Calculated properties

AlGd2 (Pnma); r2SCAN meta-GGA; calculated Eg 0.00 eV
cation-ordered rocksalt NbLi3O4; HSE06 hybrid DFT; calculated Eg 5.65 eV
Ir2BaB2C (I4/mmm); r2SCAN meta-GGA; calculated Eg 0.00 eV
Pb2K2S3 (I213); HSE06 hybrid DFT; calculated Eg 2.17 eV
BeP2O6 (I-42d); GW (G0W0 from r2SCAN); calculated Eg 10.30 eV
PdCs2I4 (I4/mmm); r2SCAN meta-GGA; calculated Eg 1.36 eV
SmNdN2 (R-3m); HSE06 hybrid DFT (remark: 4f levels left out); calculated Eg 0.60 eV
WICl (P-1); HSE06 hybrid DFT; calculated Eg 2.60 eV